body-centered cubic Ta(0 0 1) surface, 16.4 Å thick layer
functional: DFT-PBE
density of states within about 0.2 eV of the Fermi level: 1.119 states/eV per atom

Sc2PtZn(1 1 0) surface in No. 225, 6.9 Å thick layer
functional: DFT-PBEsol
density of states within about 0.2 eV of the Fermi level: 0.901 states/eV per atom

SrCd2PSb in No. 156
functional: vdW-DF-cx
density of states within about 0.2 eV of the Fermi level: 0.031 states/eV per atom

B2 NiMn(1 1 0) surface, 6.1 Å thick layer
functional: DFT-PBE
density of states within about 0.2 eV of the Fermi level: 0.772 states/eV per atom
spin polarisation near the Fermi level: -13.47 %
largest spin moment on one atom: 3.563 μB

Ti2Cu(1 0 0) surface in No. 139, 7.2 Å thick layer
functional: DFT-PBEsol
density of states within about 0.2 eV of the Fermi level: 1.154 states/eV per atom

HfVS4 in C2/m
functional: r²SCAN+D3(BJ)
density of states within about 0.2 eV of the Fermi level: 0.321 states/eV per atom
spin polarisation near the Fermi level: 88.80 %
largest spin moment on one atom: 1.129 μB

NiAl3(0 1 0) surface in No. 12, 8.3 Å thick layer
functional: DFT-PBEsol
density of states within about 0.2 eV of the Fermi level: 0.412 states/eV per atom

WMoC2 in P-6m2
functional: DFT-r2SCAN
density of states within about 0.2 eV of the Fermi level: 0.169 states/eV per atom
mean Fermi velocity: 5.458 10⁵ m/s

Rh3Al(0001) surface in No. 194, 6.5 Å thick layer
functional: BLYP
density of states within about 0.2 eV of the Fermi level: 1.261 states/eV per atom

ScGa3C3 in P-6m2, (11-20) surface, 5.1 Å film
functional: DFT-r2SCAN
density of states within about 0.2 eV of the Fermi level: 0.131 states/eV per atom

HfZrSe2Te2 in No. 6, nanosheet, 2 monolayers
functional: DFT-PBE
remark: doubtful: the k-mesh, or the interpolation on it, may be too coarse
density of states within about 0.2 eV of the Fermi level: 0.201 states/eV per atom

1T-VTe2
functional: vdW-DF-C09
density of states within about 0.2 eV of the Fermi level: 0.844 states/eV per atom
mean Fermi velocity: 1.980 10⁵ m/s
spin polarisation near the Fermi level: 66.47 %
largest spin moment on one atom: 1.279 μB

ZrTiGe2Si2 in C2, (100) surface, 8.7 Å film
functional: rSCAN
density of states within about 0.2 eV of the Fermi level: 0.448 states/eV per atom

layered LiTiO2(11-20) surface, 4.3 Å thick layer
functional: DFT-PBEsol
density of states within about 0.2 eV of the Fermi level: 0.166 states/eV per atom

CoRhAl2(1 1 0) surface in No. 123, 8.3 Å thick layer
functional: r²SCAN+rVV10
density of states within about 0.2 eV of the Fermi level: 0.327 states/eV per atom
spin polarisation near the Fermi level: -23.26 %
largest spin moment on one atom: 1.149 μB

NbSe2 in P63/mmc, sheet, 1 layer
functional: DFT-PBE
density of states within about 0.2 eV of the Fermi level: 0.871 states/eV per atom

Fe2Ni3, (100) film, about 7 Å thick ({211} on the underlying cubic axes)
functional: DFT-r2SCAN
density of states within about 0.2 eV of the Fermi level: 0.950 states/eV per atom
spin polarisation near the Fermi level: -68.54 %
largest spin moment on one atom: 3.122 μB

CrPI in R3m, sheet, 4 layers
functional: rev-vdW-DF2
density of states within about 0.2 eV of the Fermi level: 0.616 states/eV per atom
spin polarisation near the Fermi level: 98.46 %
largest spin moment on one atom: 2.363 μB

TiTaCAl in R3m, (11-20) surface, 4.6 Å film
functional: DFT-PBE
density of states within about 0.2 eV of the Fermi level: 0.602 states/eV per atom

IrSi2, film with its surfaces parallel to the (111) planes, thickness of about 10 Å, with substitution of the outermost Si by Ge
functional: DFT (LDA)
density of states within about 0.2 eV of the Fermi level: 0.537 states/eV per atom

MnP-type IrSi(0 0 1) surface, 6.3 Å thick layer
functional: DFT-PBEsol
density of states within about 0.2 eV of the Fermi level: 0.475 states/eV per atom

ZnAl2(10-10) surface in No. 164, 14.5 Å thick layer
functional: PW91
density of states within about 0.2 eV of the Fermi level: 0.336 states/eV per atom

TiCoNi2Al2 in No. 38
functional: DFT (LDA)
density of states within about 0.2 eV of the Fermi level: 0.624 states/eV per atom

NiZnSb in F-43m, (110) surface, 10.3 Å film
functional: DFT-PBE
remark: doubtful
density of states within about 0.2 eV of the Fermi level: 0.407 states/eV per atom

B31 NiSi
functional: vdW-DF-C09
density of states within about 0.2 eV of the Fermi level: 0.257 states/eV per atom

TaWN2(11-20) surface in No. 156, 7.6 Å thick layer
functional: DFT-PBE
density of states within about 0.2 eV of the Fermi level: 0.436 states/eV per atom

Au(3 1 1) surface, 12.5 Å thick layer
functional: DFT-PBEsol
density of states within about 0.2 eV of the Fermi level: 0.305 states/eV per atom

SnSi, film with its surfaces parallel to the (100) planes, thickness of about 11 Å, with substitution of the outermost Si by Al
functional: PBE+rVV10L
remark: doubtful
density of states within about 0.2 eV of the Fermi level: 0.485 states/eV per atom

SnCuO2 in No. 99, nanosheet, 1 layer thick
functional: PBE+D3(BJ)
remark: doubtful
density of states within about 0.2 eV of the Fermi level: 0.255 states/eV per atom

NbW3Ti2C6(0 1 0) surface in No. 12, 4.6 Å thick layer
functional: DFT-PBE
density of states within about 0.2 eV of the Fermi level: 0.511 states/eV per atom

Ti2Sn in No. 194
functional: DFT-PBEsol
remark: doubtful
density of states within about 0.2 eV of the Fermi level: 0.612 states/eV per atom

CoCu(11-20) surface in No. 187, 4.9 Å thick layer
functional: RPBE
density of states within about 0.2 eV of the Fermi level: 1.070 states/eV per atom
spin polarisation near the Fermi level: -65.66 %
largest spin moment on one atom: 1.844 μB